Calculations on the neutral nitrogen vacancy (VN) in MoWLa2N6 [R3] with r²SCAN yield a vacancy-induced change in total magnetic moment of 0.00 μB.
With r2SCAN+U (on a learned potential's structures, which DFT didn't relax again where its forces were small, with any size correction from that potential's own relaxations), we obtain for Cu2Ce15O32 [I4/mmm] (ion: O, by: vacancy, directions: 3) (remark: here with no correction for the supercell's size) a 3D percolation barrier for vacancy-mediated O migration of 0.90 eV.
With r²SCAN, we obtain for FeSn22SbO48 [Cmm2] a ρ_calc of 6.83 g/cc, a formation energy with respect to competing phases of 5 meV per atom and a cohesive energy Ec of 4.83 eV per atom.
Calculations on the (001) surface plane of TiSrN2 [P4/nmm] with r²SCAN yield a r2SCAN E_ads(CH4, molecular) of -0.13 eV.